DFT results

According to DFT-HSE06, BaSe$_{3}$S$_{4}$ in P$\bar{1}$, triclinic has a theoretical bandgap energy of 2.05 eV.
At the r²SCAN+rVV10 level, CuScTe$_{2}$ in P3m1, trigonal shows a formation energy of -0.89 eV atom⁻¹.